Calculated properties

Compound	Symmetry	Theory	D_calc [g/cm³]	Mean nearest-neighbour distance [angstrom]	Lattice constant a [angstrom]	b [angstrom]	c [angstrom]	Interaxial angle β in the conventional cell [degrees]
monoclinic ordered Sn1.5Ge0.5C	No. 6	DFT-PBE	6.149	2.287	6.802	3.812	9.433	90.22